- zinc pyrovanadate [P-1]: r2SCAN volumetric mass density 4.22 g cm⁻³, signed distance to the hull of all other phases (positive above) 13 meV per atom, energy of cohesion 5.16 eV per atom